First-principles data

With TPSSh, we obtain for Hf$_2$N$_2$O (space group I4/mmm, No. 139) a calculated band gap E$_g$ of 2.70 eV.

Calculations on Pb3SSeTe (space group C2/m) with DFT-LDA yield a calculated band gap E$_g$ of 0.35 eV.

With HSEsol, we obtain for Ag$_5$Al$_2$ (space group I4/mmm, No. 139) a calculated band gap E$_g$ of 0.00 eV.

With HSE, we obtain for the (101) face of Sc$_3$Ru$_2$Co (space group P4/mmm, No. 123) (11.9 Å thick) a calculated band gap E$_g$ of 0.00 eV.

With SOGGA11-X, we obtain for Cd$_2$SnSe$_4$ (space group I-4, No. 82) a calculated band gap E$_g$ of 3.33 eV.

Calculations on the (010) face of GaAl$_4$PAs$_4$ (space group Cm, No. 8) (4.0 Å thick) with DFT-LDA yield a calculated band gap E$_g$ of 1.92 eV.

With HSE, we obtain for HfS2 (space group Fd-3m) a calculated band gap E$_g$ of 1.45 eV. Measurements on HfS2 (C6) find a band gap of 1.96 eV (indirect).

With HSE, we obtain for Mg$_2$ZnO$_3$ (space group P4/nmm, No. 129) a calculated band gap E$_g$ of 4.08 eV.

Calculations on MnHfSb2 (space group P-3m1) with HSE yield a calculated band gap E$_g$ of 0.00 eV.

With HSE, we obtain for the (001) face of Bi$_3$Te$_2$Se$_2$ (space group C2/m, No. 12) (14.8 Å thick) a calculated band gap E$_g$ of 0.00 eV.

Calculations on Be2ZnCdSTe3 (space group C2) with HSE yield a calculated band gap E$_g$ of 2.18 eV.

Calculations on In10N2AsP3Sb4 (space group Pm) with r²SCAN yield a calculated band gap E$_g$ of 0.00 eV.

Calculations on the (010) face of La$_3$RuSn (space group P2$_1$/m, No. 11) (3.6 Å thick) with HSE yield a calculated band gap E$_g$ of 0.00 eV.

With r²SCAN+SOC, we obtain for the (100) face of NbWMo$_4$ (space group Cmm2, No. 35) (7.9 Å thick) a calculated band gap E$_g$ of 0.00 eV.

Calculations on Rb$_4$SSe (space group R-3m, No. 166) with HSE yield a calculated band gap E$_g$ of 2.73 eV.

Calculations on the (010) surface of CoPt2Ni3 (space group Cm) (7.9 Å film) with HISS yield a calculated band gap E$_g$ of 0.00 eV.

Calculations on 2H-LiNbS$_2$ (space group P6$_3$/mmc, No. 194) with r²SCAN yield a calculated band gap E$_g$ of 0.93 eV.

With HISS, we obtain for La$_2$Ni (space group C2/m, No. 12) a calculated band gap E$_g$ of 0.00 eV.

Calculations on a (10-10) surface slab of Ti$_4$Nb$_3$Pt$_2$ (about 8 Å thick, orientation given in the ordered crystal's axes, with palladium in place of the outermost platinum) with HSE yield a calculated band gap E$_g$ of 0.00 eV.

Calculations on the (110) surface of MgPtCuIn (space group F-43m) (6.7 Å film) with r²SCAN yield a calculated band gap E$_g$ of 0.00 eV.

Calculations on Al2In4PAs5 (space group P1) with HSE yield a calculated band gap E$_g$ of 1.40 eV.

With HSE12s, we obtain for the (100) face of Ba$_2$Y$_2$Bi$_2$S (space group I4/mmm, No. 139) (10.3 Å thick) a calculated band gap E$_g$ of 0.00 eV.

With DFT-LDA, we obtain for Pb$_2$SnS$_3$ (space group Imm2, No. 44) (remark: doubtful: the gap is so narrow that the bands may be crossed or inverted) a calculated band gap E$_g$ of 0.10 eV.

Calculations on the (100) face of LaCuRhGe$_2$ (space group I-4m2, No. 119) (4.2 Å thick) with HSE03 yield a calculated band gap E$_g$ of 0.00 eV.